Computed values

atomic chlorine adsorbed as a layer on W(110), 1.14 nm² surface supercell / rev-vdW-DF2 (remark: at best metastable in rev-vdW-DF2; lies above a mixture of thinner and denser layers in rev-vdW-DF2) / WF at 13.2 per nm²: 5.38 eV / average net Bader charge on each adsorbate at 13.2 nm^-2: -0.49 e